ordered PbS0.2Te0.8 (R-3m, no. 166); r2SCAN; hole effective mass (harmonic mean over directions): 0.141 m_e
FeRhNi2 (100) surface (I4/mmm, no. 139), thickness t = 3.6 Å; PET-OMat-S (machine-learned potential); surface energy γ: 2.3 J/m²
Ru2Al3 (Fmmm); r²SCAN-L; theoretical bandgap: 0.0 eV
Sc2Mn2O7 (Fd-3m, no. 227), Bi substitutional on Mn, on 1 of 8 sublattice sites; HSE06; theoretical largest spacing between adjacent energy levels near the Fermi level: 1.343 eV; theoretical ε(lowest unoccupied) − ε(highest occupied): 1.098 eV; total spin magnetic moment of the cell: 20 μ_B; maximum local spin moment: 2.821 μ_B
LiYbCu2P2 (10-10) surface (P-3m1, no. 164), thickness t = 3.4 Å; PBEsol (remark: doubtful); density of states within about 0.2 eV of the Fermi energy: 1.218 states/eV per atom
Au3NbTe4 (P-43m, no. 215); HSE06; theoretical largest spacing between adjacent energy levels near the Fermi level: 1.609 eV; theoretical ε(lowest unoccupied) − ε(highest occupied): 1.609 eV
Ta3Ru4Al (110) surface (P4/mmm, no. 123), thickness t = 8.6 Å; r²SCAN+SOC; density of states within about 0.2 eV of the Fermi energy: 0.543 states/eV per atom
Ba2MgAl3Ge4 (C222), Ga substituting for Al (5-fold site), 1 in 9; SOGGA; density of states within about 0.4 eV of the Fermi energy: 0.317 states/eV per atom
ordered PbSnSe0.75Te1.25 (Cm, no. 8); r2SCAN; ΔHf: -0.4 eV per atom
IrRh2Pt (P4/mmm, no. 123); r2SCAN; a-axis length: 2.713 Å; lattice constant c: 7.729 Å
K2PdS2 (Pbam); PET-OMAD-S (machine-learned potential); ΔHf: -0.9 eV per atom
La3Rh2CuIn3 (P-62m), (10-10) surface, 19.5 Å film; HSEsol; electron work function: 2.7 eV
MgYScPd3 (I4/mmm, no. 139); r²SCAN+D3(BJ); density of states within about 0.4 eV of the Fermi energy: 0.473 states/eV per atom; mixing enthalpy with respect to P4/mmm MgSc2Pd3 and P4/mmm MgY2Pd3: 20.12 meV atom⁻¹
Hf4AuC2P (P-6m2); PBEsol; ΔHf: -1.0 eV per atom
BeZn3S2Se2 (11-20) surface (R3m, no. 160), thickness t = 7.6 Å; HSE06; theoretical bandgap: 3.5 eV
WNi3Zn2 (110) surface (P4/mmm, no. 123), thickness t = 5.6 Å; HSE06; density of states within about 0.2 eV of the Fermi energy: 0.458 states/eV per atom
ordered MoSe1.5Te0.5 (Pm, no. 6), two-dimensional crystal, layer count 3; LDA; density of states within about 0.2 eV of the Fermi energy: 0.245 states/eV per atom
ZnMnSiO5 (P-1, no. 2), Re substitutional on Mn (site 1 of 2), on 1 of 4 sublattice sites; r²SCAN+rVV10 (remark: not the ground state); total spin magnetic moment of the cell: 12 μ_B; maximum local spin moment: 3.284 μ_B
ordered AlP0.6As0.2Sb0.2 (11-20) surface (R3m, no. 160), thickness t = 4.0 Å; r2SCAN; surface energy γ: 0.7 J/m²
ScZr4Cu (101) surface (P4/mmm, no. 123), thickness t = 12.3 Å; r²SCAN+SOC; electron work function: 3.3 eV
molybdenum phosphide, (110)-oriented film, ca. 8 Å thick, outermost phosphorus exchanged for nitrogen; PBEsol; density of states within about 0.2 eV of the Fermi energy: 0.768 states/eV per atom
Zr3MoC2N2 (P1, no. 1), neutral N vacancy (next to 2 Mo and 4 Zr), 32-atom supercell, referenced to the pure elements; r2SCAN; energy of formation: 2.1 eV
Hf3VN4 (Pm-3m); r2SCAN (remark: not the ground state); density of states within about 0.4 eV of the Fermi energy: 0.236 states/eV per atom; spin polarization around the Fermi energy: 10.28 %; maximum local spin moment: 1.930 μ_B
InGa2Sb3 (110) surface (Cmc21, no. 36), thickness t = 13.0 Å; HISS+SOC; theoretical direct band gap: 1.373 eV